{"compound": "AlSc", "space_group": "Pm-3m", "system": "Ni_Al defect", "method": "RPBE on r2SCAN geometries", "remark": "not checked against measurements", "solution energy of Ni relative to bulk Ni and bulk Al [eV]": 0.11}
{"compound": "ZrB2", "space_group": "P6/mmm", "system": "Fe on Zr's site, rich limits set by the pure elements or spontaneous vacancies, ignoring other compounds", "method": "PBEsol on r2SCAN geometries", "remark": "not checked against measurements; may not be converged with the cell's size", "Fe impurity formation energy in the Zr-rich limit, referenced to bulk Fe [eV]": 4.22, "Fe impurity formation energy in the B-rich limit, referenced to bulk Fe [eV]": 0.97}